Computed values

At the transition-state theory on ωB97M-V//r²SCAN+rVV10 with a CCSD(T) cluster correction level, the reaction O-Cu(dmap)* + H2 → O-CuH* + Hdmap (co-reactant's ligand exchange; following O-H* + Cu(dmap)2 → O-Cu(dmap)* + Hdmap; the grafted Cu is bonded to one O and one OH of the surface; dmap = 1-dimethylamino-2-propoxo) on SiO2(101) surface (α-cristobalite) bearing 4.9 OH/nm² as single silanols (1.63 nm² cell) (remark: r2SCAN+rVV10 missed its lab check on barriers; the products lie above the transition state; the reference surface relaxed to a lower form) shows a log10 of the reaction rate per free site in s⁻¹ from the gas at 1 Torr and 100 °C of -13.9, a log10 of the reaction rate per free site in s⁻¹ from the gas at 1 Torr and 200 °C of -10.1, a log10 of the reaction rate per free site in s⁻¹ from the gas at 1 Torr and 300 °C of -7.6 and a log10 of the reaction rate per free site in s⁻¹ from the gas at 1 Torr and 400 °C of -5.9. According to transition-state theory on HSE06-D3(BJ)//r²SCAN+rVV10 with a CCSD(T) cluster correction, the etch step (*Ge)SiH(OH)2 + HCl(g) → *GeH + SiHCl(OH)2(g) (HCl breaking the last Si-Ge back bond) on Ge(111) surface with each topmost Ge atom bonded to one H atom (1.25 nm² cell) (remark: r2SCAN+rVV10 missed its lab check on barriers) has a log10 of the reaction rate per free site in s⁻¹ from the gas phase at 1 Torr and 25 °C of -17.9, a log10 of the reaction rate per free site in s⁻¹ from the gas phase at 1 Torr and 250 °C of -9.4, a log10 of the reaction rate per free site in s⁻¹ from the gas phase at 1 Torr and 600 °C of -4.7, a base-10 logarithm of the first-order rate constant in s⁻¹ for reaction of the adsorbed reactant at 25 °C of -12.2, a base-10 logarithm of the first-order rate constant in s⁻¹ for reaction of the adsorbed reactant at 250 °C of -1.9 and a base-10 logarithm of the first-order rate constant in s⁻¹ for reaction of the adsorbed reactant at 600 °C of 3.6. At the transition-state theory on HSE06-D3(BJ)//r²SCAN+rVV10 level, the reaction O-H* + Si2Cl6 → O-Si(SiCl3)Cl2* + HCl (first ligand exchange; SiCl3 = trichlorosilyl) on Si(100)-(2×1) with one Si–OH and one Si–H on every dimer (same-side OH ordering along the row) (1.18 nm² cell) (remark: r2SCAN+rVV10 missed its lab check on barriers; a higher saddle may lie on the way; a lower path may exist) shows a log10 of the reaction rate per free site (s⁻¹) from the gas phase at 1 Torr and 100 °C of 1.5, a log10 of the reaction rate per free site (s⁻¹) from the gas phase at 1 Torr and 200 °C of 1.0, a log10 of the reaction rate per free site (s⁻¹) from the gas phase at 1 Torr and 300 °C of 0.7, a log10 of the reaction rate per free site (s⁻¹) from the gas phase at 1 Torr and 400 °C of 0.5, a log10 of the first-order rate constant in s⁻¹ for barrier crossing from the adsorbed state at 100 °C of 5.6 and a log10 of the first-order rate constant in s⁻¹ for barrier crossing from the adsorbed state at 200 °C of 6.9. According to transition-state theory on HSE06-D3(BJ)//r²SCAN+rVV10 with a ωB97M-V cluster correction, the etch step (*N)2(*NH)SiCl + HF(g) → (*N)(*NH)SiClF + *NH (HF breaking the Si-N back bond (to *N)) on β-Si3N4(0001) with 6.0 Cl and 6.0 NH per nm² (1.50 nm² cell) (remark: r2SCAN+rVV10 missed its lab check on barriers; a higher saddle may lie on the way) has a log10 of the reaction rate per free site in s⁻¹ from the gas phase at 1 Torr and 25 °C of -26.1, a log10 of the reaction rate per free site in s⁻¹ from the gas phase at 1 Torr and 250 °C of -13.9, a log10 of the reaction rate per free site in s⁻¹ from the gas phase at 1 Torr and 600 °C of -7.4 and a base-10 logarithm of the first-order rate constant in s⁻¹ for reaction of the adsorbed reactant at 25 °C of -19.7.